{"formula": "GeO2", "sg": "C2", "experiment": "GeO2 (rutile, P42/mnm): optical gap = 5.35 eV (direct-allowed transition)", "xc": "HSE06@PBE", "calculated direct band gap [eV]": 5.461}
{"formula": "wurtzite MgS", "sg": "P63mc", "xc": "PBE0@PBE", "calculated direct band gap [eV]": 5.073}